Task: estimate the r2SCAN+rVV10 result for a (001)-oriented surface of Cs2TaNiTe4 (C2/c).
Answer: γ_surf 0.17 J/m^2

Q: What does evGW0 from r2SCAN give for Zn2SnSiAs4 (I-4)?
A: The evGW0 direct band gap is 1.49 eV.

Q: What does r2SCAN+rVV10 give for a (0001)-oriented surface of LiBa2Cu (P63/mmc)?
A: The work function is 2.60 eV.

Q: What does r2SCAN give for Cd16RuSi15N32 (P1)?
A: The formation enthalpy is -0.64 eV atom⁻¹.

Task: estimate the r2SCAN+rVV10 result for a (001)-oriented surface of YZrSn (I4/mmm).
Answer: work function 2.85 eV

Q: What does r2SCAN give for ZnGa2S4 (zinc thiogallate) (P-42m)?
A: The formation enthalpy is -0.88 eV atom⁻¹.

Task: estimate the r2SCAN result for Co3Ir (P-6m2).
Answer: maximum on-site magnetic moment 2.02 μ_B, volume magnetization μ_0M 1.49 T, magnitude of the spin polarization at the Fermi level 45 % and energy change from FM to the most stable non-FM ordering 10 meV per magnetic atom

Q: What does r2SCAN give for SrLaInO4 (Pnma)?
A: The mean atomic volume is 14.8 A^3/atom.